r2SCAN gives an O atom (neighbours Ga at 1.88 Å (which has 4 O), Zn at 1.99 Å (4 O), Zn at 2.00 Å (4 O), In at 2.48 Å (5 O); 2.78 Å from the defect) at an O vacancy (charge +1; the missing O was bonded to 2 In and 2 Zn; nearest metals Zn at 1.8 Å, In at 2.0 Å, Zn at 2.1 Å, In at 2.4 Å and Ga at 3.4 Å) in amorphous phase of InGaZnO₄ (270 K/ps quench) (remark: not checked against measurements; a learned potential made the glass; it may ionize in a larger cell; this form is never the stable one in HSE06) an A_iso(¹⁷O) of -80.0 MHz, a smallest-magnitude principal value of the ¹⁷O hyperfine tensor of -74.0 MHz, an intermediate-magnitude principal value of the ¹⁷O hyperfine tensor of -75.0 MHz and a principal value of A(¹⁷O) with the largest magnitude of -93.0 MHz.

LAK on r²SCAN geometries gives an O atom (neighbours Ga at 1.84 Å (which has 3 O), Ga at 1.94 Å (5 O), Ga at 1.99 Å (6 O); 2.9 Å from the defect) at an O vacancy (charge +1; the missing O was bonded to 3 Ga; nearest metals Ga at 1.6 Å, Ga at 1.9 Å, Ga at 2.3 Å, Ga at 3.0 Å and Ga at 3.7 Å) in Ga₂O₃ (amorphous) (remark: not checked against measurements; a learned potential made the glass; this form is never the stable one in HSE06) an A_iso(¹⁷O) of -45.5 MHz, a smallest-magnitude principal value of the ¹⁷O hyperfine tensor of -35.0 MHz, an intermediate-magnitude principal value of the ¹⁷O hyperfine tensor of -35.4 MHz and a principal value of A(¹⁷O) with the largest magnitude of -66.1 MHz.